monoclinic intermetallic Y$_3$Ir$_2$Pd in C2/m by HSE06 -> density of states within about 0.4 eV of the Fermi level 0.345 states/eV per atom
intermetallic VCuAl, (001) film, slab thickness of about 8 Å by HISS -> calculated band gap 0.00 eV
orthorhombic intermetallic CrZn$_7$Ir in Imm2 by r2SCAN -> density 9.225 g/cm³, mean distance to the nearest neighbour 2.660 Å, lattice constant a 3.794 Å, lattice constant b 8.267 Å, lattice constant c 8.058 Å, mean distance from Ir to its 12 nearest neighbours 2.688 Å
monoclinic K$_2$YSbSe$_4$ in P2/m by LDA (remark: doubtful: the cell's symmetry or starting geometry may have kept it from a lower structure) -> calculated widest gap near the Fermi level 1.361 eV, calculated gap between filled and empty levels 1.361 eV
WRuNi2 in I-4m2, (100) surface, 7.4 Å film by HSE03 (remark: doubtful: it includes the strain energy of another functional's geometry) -> surface energy 3.04 J/m2
PbO2 in Pnma, (100) surface, 12.2 Å film by PBEsol+D3(BJ) (remark: doubtful: it includes the strain energy of another functional's geometry) -> surface energy 0.93 J/m2
(10$\bar{1}$0)-oriented hexagonal intermetallic CaMgIn surface in P$\bar{6}$2m, 6.9 Å slab by vdW-DF2 (remark: doubtful: it includes the strain energy of another functional's geometry) -> surface energy 0.80 J/m2
rhombohedral Pd$_4$Bi$_4$Te$_3$Se in R3 by PBEsol -> formation energy -0.36 eV/atom
Ru4Co5Ir3 in C2 by r²SCAN+rVV10 -> density of states within about 0.4 eV of the Fermi level 1.187 states/eV per atom
tetragonal intermetallic ZrPd$_5$Ag$_2$ in I4/mmm, Pd$_\text{Ag}^{×}$, pure-element reservoirs, 32-atom supercell by HSE06 (remark: doubtful: it includes the strain energy of another functional's geometry) -> formation energy -0.29 eV
orthorhombic intermetallic MnNiZnCd$_5$ in Amm2 by PBEsol -> density of states within about 0.4 eV of the Fermi level 0.468 states/eV per atom, spin polarisation near the Fermi level -33.73 %, largest spin moment on one atom 3.442 μB
(001)-oriented monoclinic LiCrGe$_2$O$_6$ surface in C2/c, 5.1 Å slab by HSE06 -> largest spin moment on one atom 2.489 μB